formula  symmetry  case  theory  (V − V0)/V0 [%]
2H-GeC  -  at 4.5 GPa  PBEsol  -2.213
cristobalite-type BPO4  -  at 8 GPa  PBEsol  -11.60
1T-PdTe2  -  at 1 GPa  PBEsol  -1.422
AlB2-type ScB2  P6/mmm  at 15 GPa  PBEsol  -6.416
LiBC  P6_3/mmc  at 3 GPa  PBEsol  -2.252
4H-Ag  P63/mmc  at 2.5 GPa  PBEsol  -1.978
O3-NaCoO2  R-3m  at 7.5 GPa  PBEsol  -4.404
hexagonal close-packed Zn  -  at 8 GPa  PBEsol  -7.874
AlB2-type MoB2  -  at 10 GPa  PBEsol  -2.890
MoP  P-6m2  at 8 GPa  PBEsol  -3.143
greenockite (CdS)  -  at 4 GPa  PBEsol  -5.538